DFT results

When monoclinic Cu<sub>2</sub>HgSiTe<sub>2</sub>Se<sub>2</sub> in C2, no. 5 (temperature: 500) is calculated with r2SCAN+rVV10, the c-axis κ<sub>lat</sub> at 500 K from first-principles Boltzmann transport (r²SCAN) is 0.95 W/(m·K). When tetragonal Ba<sub>4</sub>Sb<sub>2</sub>O in I4mm, no. 107 (temperature: 500) is calculated with r2SCAN+rVV10, the c-axis κ<sub>lat</sub> at 500 K from first-principles Boltzmann transport (r²SCAN) is 0.66 W/(m·K).